Relaxed structures from a DFT study of Sn substituting for Si at the (011) twin boundary in MnP-type NiSi

They can include metastable forms and reference structures, such as a clean host or a free molecule. Learned potentials proposed many of the starting structures, and made any amorphous part.

A bicrystal and its third vector (Ni80Si79Sn), relaxed in r2SCAN:
160
Lattice="5.111 6.4961 0.003 -5.111 6.4961 -0.0006 0.0102 0.0052 28.8663" pbc="T T T"
Ni -1.278 2.72 -0.002
Si -0.4 0.749 0.948
Si 0.401 3.998 0.95
Si -0.4 7.246 0.95
Si 0.399 10.494 0.95
Si -2.845 5.527 1.955
Si 2.266 5.529 1.958
Si -2.267 8.776 1.957
Si 2.843 8.775 1.959
Ni -1.219 4.198 2.681
Ni -3.892 7.448 2.686
Ni 1.218 7.448 2.69
Ni -1.219 10.696 2.685
Ni 1.316 3.652 3.069
Ni -1.315 6.898 3.067
Ni 3.795 6.899 3.07
Ni 1.314 10.147 3.07
Si -0.345 2.332 3.838
Si 0.346 5.579 3.841
Si -0.349 8.828 3.841
Si 0.346 12.076 3.84
Si -2.188 3.977 4.785
Si 2.924 3.981 4.789
Si -2.919 7.23 4.788
Si 2.189 7.229 4.793
Ni 1.244 2.685 5.588
Ni -1.24 5.926 5.581
Ni 3.869 5.925 5.584
Ni 1.237 9.178 5.584
Ni -1.315 2.097 5.92
Ni -3.794 5.342 5.919
Ni 1.314 5.344 5.927
Ni -1.319 8.597 5.928
Si 0.367 0.798 6.694
Si -0.36 4.038 6.705
Si 0.353 7.292 6.7
Si -0.364 10.54 6.715
Si -2.188 5.673 7.66
Si 2.907 5.682 7.666
Si -2.91 8.941 7.671
Si 2.189 8.915 7.661
Ni 3.882 7.639 8.42
Ni 1.254 10.862 8.434
Ni 1.232 4.37 8.459
Ni -1.244 7.625 8.453
Ni -1.319 3.777 8.787
Ni 1.3 7.04 8.773
Ni -3.768 7.055 8.771
Ni -1.313 10.294 8.808
Si -0.316 12.258 9.485
Si 0.358 2.477 9.618
Si -0.403 5.733 9.565
Si 0.366 8.984 9.597
Si -2.91 4.119 10.543
Si 2.9 7.357 10.506
Si 2.175 4.091 10.552
Si -2.217 7.389 10.555
Ni 1.177 6.05 11.204
Ni -1.265 2.772 11.338
Ni -3.858 6.053 11.337
Ni -1.235 9.305 11.342
Ni 3.852 5.448 11.46
Ni 1.325 2.25 11.741
Ni -1.352 5.503 11.696
Ni 1.337 8.744 11.693
Si -0.3 7.428 12.439
Si -0.306 0.871 12.455
Si 0.22 4.126 12.48
Si 0.269 10.663 12.485
Sn 2.283 5.756 13.402
Si -2.948 5.732 13.466
Si -2.122 9.001 13.511
Si 2.944 8.969 13.497
Ni -1.273 4.405 14.434
Ni -1.262 7.019 14.428
Ni -3.794 7.639 14.447
Ni 1.298 10.286 14.447
Ni 1.255 3.704 14.479
Ni 3.953 7.117 14.545
Ni 1.304 7.708 14.634
Ni -1.214 10.831 14.711
Si 0.454 12.237 15.449
Si -0.38 2.519 15.468
Si 0.357 5.722 15.454
Si -0.361 8.926 15.468
Si -2.823 4.177 16.43
Si 2.253 4.209 16.445
Si -2.257 7.424 16.416
Si 2.889 7.457 16.475
Ni 1.248 2.282 17.19
Ni -1.215 5.509 17.215
Ni 3.917 5.517 17.182
Ni 1.244 8.755 17.212
Ni -1.299 9.324 17.546
Ni -1.293 2.836 17.586
Ni -3.764 6.07 17.565
Ni 1.325 6.078 17.552
Si -0.322 0.891 18.335
Si 0.378 4.148 18.349
Si -0.346 7.393 18.335
Si 0.373 10.636 18.335
Si -2.175 5.749 19.301
Si 2.937 5.747 19.276
Si -2.897 8.996 19.284
Si 2.211 8.997 19.302
Ni -1.219 3.803 20.085
Ni -3.852 7.049 20.087
Ni 1.26 7.048 20.077
Ni -1.222 10.3 20.076
Ni 1.34 4.384 20.433
Ni -1.299 7.635 20.426
Ni 3.816 7.629 20.425
Ni 1.333 10.881 20.428
Si 0.381 2.437 21.2
Si -0.339 5.689 21.2
Si 0.377 8.935 21.199
Si -0.345 12.181 21.197
Si 2.941 4.05 22.164
Si -2.173 4.052 22.164
Si -2.897 7.299 22.166
Si 2.212 7.299 22.16
Ni -1.22 2.103 22.936
Ni -3.853 5.353 22.937
Ni 1.26 5.352 22.941
Ni -1.219 8.599 22.943
Ni 1.335 2.689 23.28
Ni -1.294 5.936 23.281
Ni 3.816 5.937 23.279
Ni 1.333 9.184 23.28
Si 0.386 0.741 24.077
Si -0.347 3.988 24.074
Si 0.388 7.236 24.078
Si -0.347 10.484 24.076
Si -2.884 5.588 25.022
Si 2.229 5.588 25.025
Si -2.189 8.836 25.025
Si 2.921 8.835 25.023
Ni 1.26 3.659 25.797
Ni -1.221 6.907 25.796
Ni 3.89 6.908 25.796
Ni 1.26 10.155 25.797
Ni -1.317 4.208 26.175
Ni -3.755 7.456 26.18
Ni 1.357 7.456 26.181
Ni -1.317 10.704 26.179
Si -0.271 2.289 26.904
Si 0.309 5.536 26.906
Si -0.27 8.784 26.905
Si 0.309 12.032 26.906
Si -2.935 4.008 27.913
Si 2.175 4.008 27.916
Si -2.134 7.256 27.915
Si 2.976 7.257 27.917
Ni 1.287 2.078 28.864
Ni -1.268 5.326 28.863
Ni 3.844 5.327 28.864
Ni -3.823 5.974 28.862
Ni 1.287 5.973 28.864
Ni 1.288 8.575 28.865
Ni -1.268 9.221 28.864
